First-principles data

r²SCAN+rVV10 run on Mn5Si3-type Zr5Si3 in P63/mcm, (10-12) surface finished: surface energy = 2.09 J/m²
r2SCAN run on Y2Co2Al in Immm, neutral Y vacancy, Y-rich finished: formation energy = 2.48 eV
the study of a defect (r²SCAN, against HSE06's band edges) run on Ti₅BaO₁₁ in P2₁/c, substitutional Y on the Ti site (Y_Ti) finished: defect's formation energy in mid-gap, under the growth that favours it = 1.62 eV
r2SCAN run on Nb₂BaRb₂O₇ in C2/m finished: formation energy = -2.86 eV per atom
band alignment in G0W0 (on r²SCAN's bands) run on Y₂Cl₃ in C2/m, (20-1) face finished: ionisation energy by G0W0 = 4.33 eV, electron affinity by G0W0 at the most stable face = 2.82 eV
r²SCAN+rVV10 run on C₅H₃O₅N₃ in Pna2₁ finished: density = 1.95 g/cm³, energy above competing phases = 563 meV/atom, cohesive energy = 4.87 eV/atom
r2SCAN run on L12 Pd₃Ti, (221) face finished: surface energy = 1.95 J/m²
r2SCAN run on Sc7Pt2S2 in Imm2 finished: shear modulus = 43 GPa, Young's modulus = 112 GPa
r2SCAN run on TiNi₂O₄ in P4₁22 finished: density = 5.23 g/cm³, energy above competing phases = 69 meV/atom, cohesive energy = 5.65 eV/atom
PBEsol run on Al₄BaSe₇ in Pc finished: formation energy = -1.07 eV per atom
G0W0 from r²SCAN, with the vacuum from r²SCAN run on BaLa2O4 in Pnma, (001) surface finished: electron affinity by G0W0 at the most stable face = 0.82 eV, ionisation energy by G0W0 at the most stable face = 5.84 eV
G0W0 with the Bethe-Salpeter equation (from r²SCAN) run on AlYTeO₆ in P-31c finished: energy of the lowest direct exciton by G0W0 and the Bethe-Salpeter equation = 5.57 eV, calculated binding energy of the exciton that the optical gap counts = 1.14 eV